Simulation summary

crystal & space group & theory & result & lab value \\
\hline
monoclinic TiV2Se4 & C2/m, monoclinic & r²SCAN & log moment slope with log volume 0.60; hydrostatic bulk modulus 70.8 GPa & - \\
orthorhombic NbV3Ru2 & Cmmm, orthorhombic & r²SCAN & unscreened plasma energy of free electrons 4.60 eV; least unscreened plasma energy over polarisations 4.15 eV; lowest plasmon 11.14 eV; plasmonic quality −ε1/ε2 at 633 nm 0.02; sunlight absorbed by an opaque piece 33 %; daylight through a 10 nm film 11 % & - \\
RaCuSF & P4/nmm & r²SCAN & electron effective mass 0.46 m_e & - \\
monoclinic NbPd8Zn2 & C2/m, monoclinic & r²SCAN & permittivity at 633 nm (ε1) -1.9; permittivity at 633 nm (ε2) 35 & - \\
monoclinic Rb3Pm2ErS6 & C2/m, monoclinic & r²SCAN+rVV10 & formation energy -2.2 eV/atom & - \\
monoclinic C2H4N4O & P21/c, monoclinic & r²SCAN+rVV10 & electrons per atom (filled shells, C 2p) 2.4; band centre from the valence band top (filled shells, C 2p) -5.65 eV; electrons per atom (filled shells, H 1s) 0.6; band centre from the valence band top (filled shells, H 1s) -6.06 eV; electrons per atom (filled shells, O 2p) 4.7; band centre from the valence band top (filled shells, O 2p) -2.54 eV & - \\
monoclinic yttria & P21/m, monoclinic & r²SCAN & energy above hull 41 meV/atom; cohesive energy 7.18 eV/atom; density 5.36 g/cm³ & Y2O3 (Ia-3): cohesive energy = 7.257 eV per atom (heats of formation); Y2O3 (cubic, Ia-3): density = 5 g/cm³ (theoretical density, X-ray and pycnometer) \\
Cu2PdAlSe4 & I-42m & r²SCAN & colour CIELAB (L*) 55; colour CIELAB (a*) 45; colour CIELAB (b*) 39; colour CIELAB (C*) 60 & - \\